Formula	Symmetry	System	Functional	Remark	Result
wurtz-kesterite Ag2FeSiS4	-	Bi(Si) center, site fraction 1/4	r2SCAN+rVV10	-	total magnetization of the cell 17 Bohr magnetons; maximum atom-resolved spin moment 3.500 Bohr magnetons
cubic CdO2	Pa-3	neutral Li interstitial, 24-atom cell	r²SCAN	-	total magnetization of the cell 0.999 Bohr magnetons; maximum atom-resolved spin moment 0.445 Bohr magnetons
SiO2	Pnnm, #58	Al(Si) center, site fraction 1/16	r2SCAN+D3(BJ)-ATM	-	total magnetization of the cell 1 Bohr magnetons; maximum atom-resolved spin moment 0.370 Bohr magnetons
ceria (CeO2)	-	Re(Ce) center, site fraction 1/16	r²SCAN	doubtful	total magnetization of the cell 3 Bohr magnetons; maximum atom-resolved spin moment 0.381 Bohr magnetons
Ga5AlAs4Sb2	Pmm2	neutral As vacancy (site 2 of 4), 24-atom cell	vdW-DF-C09	doubtful	total magnetization of the cell 0.329 Bohr magnetons; maximum atom-resolved spin moment 0.059 Bohr magnetons
Ba2ZnBi2	C2/c, #15	Sb(Zn) center, site fraction 1/6	r²SCAN	-	total magnetization of the cell 1 Bohr magnetons; maximum atom-resolved spin moment 0.222 Bohr magnetons
ordered Mg0.25Zn0.75O	Cmcm, #63	neutral V(Zn) center (site 1 of 2), simulation box of 32 atoms	vdW-DF-cx	-	total magnetization of the cell 1.975 Bohr magnetons; maximum atom-resolved spin moment 0.268 Bohr magnetons
ordered Hg0.375Zn0.625S0.625Se0.375	P3m1, #156	neutral V(Hg) center (site 3 of 3), simulation box of 48 atoms	r2SCAN+D4	doubtful	total magnetization of the cell 0.216 Bohr magnetons; maximum atom-resolved spin moment 0.050 Bohr magnetons
ReSSe	I-4m2, #119	neutral H(i) center, simulation box of 24 atoms	r²SCAN	doubtful	total magnetization of the cell 0.004 Bohr magnetons; maximum atom-resolved spin moment 0.001 Bohr magnetons
CsSnF2Br	Cm, #8	neutral V(F) center, simulation box of 35 atoms	GGA-PBEsol	-	total magnetization of the cell 1 Bohr magnetons
ordered Ba2Si0.5Ge0.5	R-3m, #166	neutral V(Ge) center, simulation box of 24 atoms	HSE	-	total magnetization of the cell 2 Bohr magnetons; maximum atom-resolved spin moment 0.091 Bohr magnetons
rhombohedral BaTiO3	R3m, #160	Mg(Ti) center, site fraction 1/7	LAK	-	total magnetization of the cell 2 Bohr magnetons; maximum atom-resolved spin moment 0.113 Bohr magnetons
CsK2CdF5	Immm, #71	neutral V(F) center (next to 1 Cd), simulation box of 36 atoms	GGA-PBEsol	-	total magnetization of the cell 1 Bohr magnetons; maximum atom-resolved spin moment 0.122 Bohr magnetons
Cd2SnO4	Pbam	Cr substituting for Sn, 1 in 4	DD-r2SCANH	-	total magnetization of the cell 2 Bohr magnetons
fergusonite YNbO4	-	Te(Nb) center, site fraction 1/8	LDA	-	total magnetization of the cell 0.999 Bohr magnetons; maximum atom-resolved spin moment 0.194 Bohr magnetons
AsP	-	Ge substituting for As in a sheet, 6.25% Ge	r²SCAN	-	total magnetization of the cell 1 Bohr magnetons; maximum atom-resolved spin moment 0.204 Bohr magnetons
ordered LaTa0.5Nb0.5O4	P2, #3	P(O) center (site 1 of 4), P doping level: 12.5%	optB88-vdW	-	total magnetization of the cell 1 Bohr magnetons; maximum atom-resolved spin moment 0.562 Bohr magnetons
Ca3AsClBr2	P4/mmm, #123	Ge(As) center, site fraction 1/4	HSE	-	total magnetization of the cell 1 Bohr magnetons; maximum atom-resolved spin moment 0.284 Bohr magnetons
NaBiZr2O6	R3, #146	Sn(Bi) center, site fraction 1/4	LMBJ	-	total magnetization of the cell 1 Bohr magnetons; maximum atom-resolved spin moment 0.458 Bohr magnetons
CsO4Br	I4_1/amd, #141	neutral V(Br) center, simulation box of 24 atoms	PBEsol+D3(BJ)	doubtful: the cell isn't fully relaxed	total magnetization of the cell 1.074 Bohr magnetons; maximum atom-resolved spin moment 0.281 Bohr magnetons
Ba2H2O2ClI	P3m1	S substituting for Cl, 1 in 4	r²SCAN	-	total magnetization of the cell 0.996 Bohr magnetons; maximum atom-resolved spin moment 0.424 Bohr magnetons
ordered Mg0.125Zn0.875S0.625Se0.375	Cm, #8	As(S) center (site 3 of 5), site fraction 1/10	GGA-PBEsol	doubtful	total magnetization of the cell 0.333 Bohr magnetons; maximum atom-resolved spin moment 0.092 Bohr magnetons
yavapaiite-type BaZrP2O8	-	N(O) center (site 3 of 3), site fraction 1/24	r2SCAN+D3(BJ)	-	total magnetization of the cell 1 Bohr magnetons; maximum atom-resolved spin moment 0.558 Bohr magnetons
Cd2Zn5Te7	R3m	Tl substituting for Cd (site 1 of 2), 1 in 6	r²SCAN	doubtful	total magnetization of the cell 0.333 Bohr magnetons; maximum atom-resolved spin moment 0.059 Bohr magnetons